Computed values

[Boltzmann equation in r²SCAN] Cd2Se7O16 (P1), temperature: 300: mean phonon thermal conductivity at 300 K calculated with the r2SCAN functional = 0.65 W/m·K, minimum principal component of κ_ph(300 K) from the BTE at the r²SCAN level = 0.53 W/m·K, r2SCAN Boltzmann-transport lattice thermal conductivity anisotropy (highest/lowest direction) at 300 K = 1.49, average frequency-normalised phonon linewidth at 300 K (Boltzmann transport, r2SCAN) = 6.25 %, relative coherence contribution to the lattice thermal conductivity at 300 K (BTE, r2SCAN) = 52.53 %